PBEsol gives monoclinic Be2Ge2PSbAs2 in C2, no. 5 an atomic volume of 20.2 Å3/atom. HISS gives RuPb2 in P42/mnm an atomic volume of 25.3 Å3/atom. r2SCAN gives hexagonal SrCuSb in P6_3/mmc, no. 194 an atomic volume of 26.2 Å3/atom. MACE-MPA-0 (machine-learned potential) gives tetragonal Ca4In2O in I4_1/amd, no. 141 an atomic volume of 24.8 Å3/atom. PET-OMAD-S (machine-learned potential) gives tetragonal LaYGa2 in I4/mmm, no. 139 an atomic volume of 23.7 Å3/atom. r2SCAN+D3(BJ) predicts that rhombohedral K4ZnSb2 in R-3m, no. 166 has an atomic volume of 41.6 Å3/atom. PBEsol gives orthorhombic YSO in Cmce, no. 64 an atomic volume of 16.1 Å3/atom. r2SCAN predicts that TiNbO4 in Pmma has an atomic volume of 18.2 Å3/atom.